| compound | space group | theory | remark | energy of mixing from In6As5P and Al6As5P in the Cm structure [meV/atom] |
|---|---|---|---|---|
| Al5InAs5P | Cm | PBEsol+D3 | doubtful: it includes the strain energy of another functional's geometry | 3.389 |